According to RPBE//rev-vdW-DF2, CH3CH2I(a) → CH2CH2I(a) + H(a) on the Mo(110) surface with a preadsorbed iodine density of 5.3 atoms/nm² (in-plane cell area 1.12 nm²) (remark: the layer rearranges into a higher form than its reference, and a lower one may exist; the barrier may be too high, as the path starts above the reactants' lowest state; the saddle is mainly another motion than the bond's breaking; further bonds break past the saddle) has a reverse barrier referenced to the products adsorbed separately of 0.23 eV.